{"formula": "beta-Si3N4", "sg": "P63/m", "case": "O on N's site next to P on Si's site, charge -1, spin 1/2, on the N site with 3 Si at a mean 1.73 Å, about C1 symmetry, nucleus: N with 2 Si at 1.64 to 1.65 Å, 2.45 Å from the atom with the most spin", "xc": "r2SCAN on HSE06 geometries", "remark": "this charge is never the stable one", "quadrupolar coupling constant CQ for nitrogen-14 [MHz]": -1.32, "integrated spin magnetization in the atom's Voronoi volume [electrons]": 0.105}
{"formula": "NbC", "sg": "#225", "case": "Ru in an interstitial position", "xc": "RPBE on r2SCAN geometries", "remark": "not checked against measurements; the ideal crystal is unstable in this method", "heat of solution of Ru from bulk ruthenium [eV]": 7.51}
{"formula": "freestanding ZrO₂ membrane with (111) faces and 2 cation layers, derived from the centrosymmetric Pbcn polymorph", "case": "Miller indices referred to a 5.0 × 5.6 × 5.2 Å cell, clean surface", "xc": "one-shot HSE06 on r2SCAN+rVV10 orbitals and geometries", "remark": "this method missed its lab check; the Pbcn crystal isn't quite a minimum; it may have no barrier to the lower form; only metastable; the k-mesh can miss a band edge", "bulk-referenced ionization potential (average of the two surfaces) [eV]": 7.98}
{"formula": "Cr_Mo point defect in suspended monolayer 2H-MoTe₂", "xc": "rev-vdW-DF2", "q at EF = E_VBM + Eg/2 [e]": 0.00}
{"formula": "gaseous MoHCl⁺", "case": "sextet, rearranged, cation of: chlorohydridomolybdenum", "xc": "ωB97X-D3(BJ)", "Mo–H distance [Å]": 3.122, "Mo–Cl distance [Å]": 2.556, "angle subtended at Mo by Cl and H [°]": 24}
{"formula": "Ga-Zn-O in the amorphous phase (Ga:Zn at. ratio 1:1)", "case": "Ga atom (bonded to 4 O at 1.80 to 1.87 Å), pristine, quenched model 1", "xc": "LAK on r2SCAN geometries", "remark": "such values missed their lab check; a learned potential made the glass", "NQCC C_Q for Ga-71 [MHz]": 16.4}
{"formula": "cubic Laves phase LaAl₂", "case": "structure optimized with r2SCAN", "xc": "LAK + Boltzmann transport with a constant mean free path", "remark": "the same calculation in r2SCAN missed its lab check", "apparent carrier density 1/(e·abs(⟨RH⟩)) at 295 K [×10²² cm⁻³]": 1.21, "μH/λ at 295 K (mean free path λ in nm) [cm²/Vs]": 3.06}
{"formula": "O vacancy near the interface of a SiO₂ layer on the polar faces of Al₀.₂₅Ga₀.₇₅N", "case": "1.0 Å into the amorphous SiO2 from interface 1, the metal face, (0001), of Al0.25Ga0.75N against SiO2, total charge 0, reaction: the O vacancy + H2 → 2 H on its cations", "xc": "r2SCAN+rVV10", "remark": "one path at one site in one model; not checked against measurements", "energy of the transition state relative to the final state [eV]": 1.31}
{"formula": "the aqueous equilibrium [Ti(OH)4(H2O)2] + C4H4O4 ⇌ [TiO(C4H2O4)(H2O)3] + 2 H2O", "case": "ligand, in any protonation state: maleate", "xc": "ωB97M-V/SMD//B3LYP-D4 with 12 explicit outer waters", "remark": "not checked against measurements, and ωB97M-V/SMD's mean absolute error on binding constants is 1.8 log units", "log K at 25 °C": 6.5, "ΔG°_rxn(25 °C) [kJ mol⁻¹]": -36.9}
{"formula": "AuAl", "sg": "P21/m", "case": "randomly placed Au vacancies, 6.0 per 100 lattice sites, or 12% of the Au sites", "xc": "DFT-PBEsol", "remark": "the perfect host distorts too; a cell changed shape, which a film might not allow", "root-mean-square displacement of atoms from their ideal lattice positions [Å]": 0.21, "largest principal strain against the perfect crystal at equal volume (in any cell, uncertain by up to 2 points) [%]": 3.1}
{"formula": "beryllium-doped HfO₂ in the polar Pca2_1 phase, Be on 6.25% of cation sites with compensating V_O on 3.12% of O sites", "case": "zero stress, single Hf₃₀Be₂O₆₂ SQS, homogeneous polarization switching via Pbcm, O ions crossing the cation planes", "xc": "HSE06 on r2SCAN+rVV10 geometries", "remark": "not checked against measurements", "activation barrier for ferroelectric switching [meV per formula unit]": 186.0}
{"formula": "S substituting for Si at the coincidence interface of Si-terminated CoSi2(111) with N-terminated wurtzite AlN(000-1)", "case": "solute occupying an Si site 1.9 Å from the interface plane, one per 1.10 nm², surface cells matched 9:13, rotated by 13.9°, AlN strained 0.7% and 0.7%", "xc": "DFT (r2SCAN)", "remark": "not checked against measurements; an idealized interface, with no sites tried inside the AlN; the solute relaxes over 1 Å off that site", "ΔE_seg from a substitutional site in bulk CoSi₂ (negative = attractive) [eV]": -0.29}